Crystal	Symmetry	System	Functional	Remark	Result
BaO6SnZr2	P4/mmm	-	SevenNet-l3i5 (machine-learned potential)	-	heat of formation -2.7 eV atom⁻¹
Bi3AsSe6	-	sheet, +1.2% uniaxial strain along a shortest lattice vector	DFT (PBE)	doubtful	electron affinity 5.2 eV